DFT results

crystal & space group & system & theory & remark & result \\
\hline
antipolar orthorhombic (Pbca) HfO2 with Al on 12.5% of the cation sites and Nb on 12.5% of the cation sites & - & stress-free, one quasi-random Hf24Al4Nb4O64 cell & HSE06 on r2SCAN+rVV10 geometries & not checked against measurements & highest occupied level relative to that of the polar Pca2_1 phase, aligned at the anions -0.04 eV; CBO with respect to the polar Pca21 phase, aligned at the anions -0.25 eV \\
bare Ru(0001) surface & - & band of the symmetric Ru-O stretch of O bonded to three Ru (2 modes per cell) at the reacting site after the step O2 → O* + O* (O2 dissociates at its O-O bond), simulation cell of 1.0 nm² & rev-vdW-DF2 & such values missed their lab check in r2SCAN+rVV10; the product may have lower forms & intensity-weighted average harmonic wavenumber 534 cm^-1 \\
5-layer stack of BN in Ab Bc Ab Ca Ab stacking & - & stacking written from the bottom layer up, anion sites capitalized & DFT-LDA & not checked against measurements & lattice constant (fixed at the monolayer value) 2.489 Å; dipole potential step (upper vacuum relative to lower vacuum) 3.6 mV; out-of-plane polarization P_2D (positive upward) 0.032 pC/m \\
surface reaction BCl3_ads → BCl2_ads + Cl_ads on single-crystal Mo(321) & - & - & harmonic transition-state theory on optB88-vdW//rev-vdW-DF2 & the same calculation in rev-vdW-DF2 missed its lab check on barriers; a reactant or product has no intact minimum & log10 kf(200 °C) in s⁻¹ 12.5; log10 kf(300 °C) in s⁻¹ 12.5; log10 kf(400 °C) in s⁻¹ 12.6; log10 of the reaction probability per incident gas molecule at 300 °C 0.0 \\
amorphous InGaZnO4 with a low mass density of 5.24 g cm⁻³ & - & In atom (bonded to 5 O; 3.47 Å from the defect) at interstitial H (charge -1; as a hydroxyl; nearest metals Zn at 2.7 Å, In at 2.7 Å, Ga at 3.0 Å, Ga at 3.1 Å and In at 3.2 Å) & r²SCAN & not checked against measurements; a learned potential made the glass; metals trap two of the electrons, and in HSE06 such forms are almost never as stable as charge +1; includes a lasting rearrangement of the glass; without the cell's charged background, about 0.2 eV higher per unit of positive charge; with the core hole its sign may differ & In 1s BE shift (initial state only) vs. mean In BE of the defect-free film 0.18 eV; initial-state indium 1s core-electron binding energy minus that of the same atom without the defect 0.31 eV \\
Ir & Fm-3m & in tension along [100], other stresses relaxed & r²SCAN & not checked against measurements; approximate; only a few wavevectors were tested & true stress at the onset of the first instability (soft phonon mode) 41.2 GPa; tensile engineering strain at first instability 10.9 % \\
gaseous AgI⁺ & - & doublet, cation of: silver monoiodide & ωB97X-D3(BJ) & - & energy of zero-point vibrations 0.010 eV; harmonic vibrational frequency 162 cm^-1 \\
gas-phase reaction Ru(CO)4(NMe3) → Ru(CO)3(NMe3) + CO & - & - & ωB97M-V//PBE0-D3(BJ) & this method missed its lab check & bond dissociation energy at 298 K (as an enthalpy) 111.8 kJ mol⁻¹; ΔrG (298 K, 1 bar) 62 kJ mol⁻¹; ΔrG (500 K, 1 bar) 27 kJ mol⁻¹; ΔrG (700 K, 1 bar) -8 kJ mol⁻¹ \\
a-Al2O3 with 7.2 F/nm² & - & reaction AlCl2* + F* + SiCl4(g) → AlCl3* + SiFCl3(g) at a top Al atom (originally bonded to 2 O and 2 F), cell area 1.11 nm² & r2SCAN+rVV10 & not checked against measurements; a state may be metastable; one patch of a glass that a learned potential made; the surface is metastable, as it has a lower form & reaction energy of the ligand's uptake 0.68 eV \\
the gas-phase dissociative ionization e⁻ + Ru(PhEt)(chd) → Ru(PhEt)⁺ + chd + 2 e⁻ & - & PhEt: ethylbenzene, chd: 1,3-cyclohexadiene & ωB97M-V//ωB97X-D3(BJ) & not checked against measurements & thermodynamic threshold (T = 0 K) 9.43 eV \\
densified form of amorphous SiO2 & - & one N2 molecule, at the saddle point of the hop through one cell's limiting aperture, a ring window of 7 Si and 7 O atoms, centered 1.93 Å from the closest atom of the undeformed glass, nearest contact N–O 2.45 Å & r2SCAN+rVV10 & the glass is a bond-switching model & largest harmonic wavenumber of the guest species with the host immobilized 2480 cm^-1; 2nd largest harmonic wavenumber of the guest species with the host immobilized 340 cm^-1; 3rd highest harmonic frequency of the guest (host atoms fixed) 270 cm^-1; ω_harm of the guest (4th highest mode, fixed host) 240 cm^-1; ω_harm of the guest (5th highest mode, fixed host) 230 cm^-1 \\
gas-phase ion-pair formation e⁻ + Ir(allyl) → Ir⁻ + allyl⁺ + e⁻ & - & - & CCSD(T)//ωB97X-D3(BJ) & not checked against measurements; some of this molecule's thresholds have a large triples correction; includes a large, rough spin-orbit shift & thermodynamic threshold (T = 0 K) 9.71 eV \\
amorphous Si3N4 with 4.3×10¹⁴ cm⁻² NH2 and 4.3×10¹⁴ cm⁻² NH & - & reaction N-H* + Ru(EtCp)(dmpd) → N-Ru(EtCp)* + Hdmpd (Ru(EtCp)(dmpd) = (2,4-dimethylpentadienyl)(ethylcyclopentadienyl)ruthenium), A = 1.16 nm², P = 10 Pa & transition-state theory on optB88-vdW//r2SCAN+rVV10 & not checked against measurements; its edge-sharing tetrahedra may be unusually reactive; one patch of a glass that a learned potential made; the slab has a lower form & Arrhenius desorption energy E_des of the gaseous product, T = 250 °C 1.74 eV; log10 of the desorption rate constant of the gaseous product in s⁻¹ at 250 °C 3.3 \\
hydroxylated monoclinic HfO2(001), with 7.6 bridging OH per nm² & - & - & r2SCAN+rVV10 & a thin slab's edges, which may be those of its other face & E_VBM − E_vac -7.09 eV; E_CBM − E_vac -2.26 eV \\
zinc-blende InAs & F-43m & Ni on In's site & r2SCAN+rVV10 & - & number of unpaired spins in charge state -1 2; on-site magnetic moment of Ni in the -1 charge state, integrated over the PAW sphere 1.17 Bohr magnetons \\
lanthanum and tantalum co-doped HfO2, monoclinic P21/c polymorph, 3.12% and 3.12% of cation sites respectively & - & no applied stress, one SQS realization with cell contents Hf30LaTaO64 & HSE & not checked against measurements & computed bandgap (counting any defect levels) 5.2 eV \\